DFT results

Crystal, Space group, System, Theory, Remark, Quadrupole coupling eQVzz/h of ⁹¹Zr [MHz]
monoclinic zirconium(IV) oxide, -, "oxygen divacancy (V(O)–V(O)), charge -1, spin 1/2, on the O site with 4 Zr at a mean 2.21 Å and the O site with 4 Zr at a mean 2.21 Å, about Ci symmetry, nucleus: Zr with 7 O at 2.05 to 2.28 Å, 4.07 Å from the atom with the most spin, mean of 2 alike", PBEsol on HSE06 geometries, not checked against measurements, -23.5
hafnium zirconate, Pc, "hydrogen in an interstitial position (H(i)), polar orthorhombic phase, Hf and Zr in alternate (001) planes, charge 0, spin 1/2, about C1 symmetry, nucleus: Zr with 7 O at 2.05 to 2.25 Å, 3.53 Å from the atom with the most spin", r²SCAN on HSE06 geometries, not checked against measurements; this charge is never the stable one, -21.5